{"compound": "clean amorphous InGaZnO4 surface", "system": "Zn atom (bonded to 2 C, and to O and Zn of the surface) of intact adsorbed ZnMe2, coverage 0.86 per nm²", "method": "PBEsol ΔSCF on r²SCAN+rVV10 geometries", "remark": "its lab check passed, but had no case like this; one small patch, and a learned potential made the glass; its calibration, in a metal, may not carry over; at best metastable, as a reacted form is lower", "core-level Zn 2p3/2 binding energy (from the vacuum level of the adsorbate-free surface, calibrated to one measured line) [eV]": 1027.91}